HSE06 on r2SCAN geometries gives an O atom (bonded to 2 In and 2 Ga; 3.48 Å from the defect) at interstitial H (charge -1; as a hydroxyl; nearest metals Ga at 2.5 Å, In at 2.6 Å, Ga at 2.8 Å, In at 3.2 Å and In at 3.3 Å) in amorphous In-Ga oxide (In:Ga = 1:1) (remark: such values missed their lab check; a learned potential made the glass; metals trap two of the electrons, and in HSE06 such forms are almost never as stable as charge +1) a NQCC C_Q for ¹⁷O of 2.10 MHz.
r2SCAN meta-GGA gives the point defect Be_Ga in hexagonal gallium mononitride (spin-polarized, total moment 1 μB at charge state 0 and 0 μB at charge state -1) (remark: one charge would lose its carrier to a band; this level is far from its measurements; such energies were too low in their lab check) a vertical transition energy for radiative electron capture, initial charge state 0 of 1.45 eV and a Franck-Condon photoionization energy for hole release from charge 0 of 0.92 eV.
B2GP-PLYP-D3(BJ)//ωB97X-D3(BJ) gives the gas-phase dissociation (SiMe2OMe)2O → CH3OSi(CH3)2OSi(CH3)2OCH2 + H (parent molecule: 1,3-dimethoxytetramethyldisiloxane) (remark: not checked against measurements) a bond cleavage energy at 0 K of 3.98 eV.
r2SCAN + T-matrix and Boltzmann transport gives the point defect As_i in cubic boron monophosphide (charge state -1, free-carrier scattering neglected, defect concentration 1 × 10²⁰ cm⁻³) (remark: this method missed its lab check on dopants that give free carriers) a lattice thermal conductivity at 300 K with a boundary scattering length of 20 nm of 24.0 W/(m·K), a lattice thermal conductivity at 300 K with a boundary scattering length of 100 nm of 46.8 W/(m·K) and a lattice thermal conductivity at 300 K with a boundary scattering length of 1000 nm of 70.8 W/(m·K).